First-principles data

According to DFT-r2SCAN, InAs (F-43m) (relaxed shear on the (111) plane in the [11-2] direction at a fixed hydrostatic pressure of −2 GPa, stress and strain measured from equilibrium at that pressure) has a shortest In–As bond length at peak stress among bonds present in the unstrained crystal of 2.66 Å and a d_max(In–As) at peak stress over pairs that are neighbors at zero strain of 2.77 Å.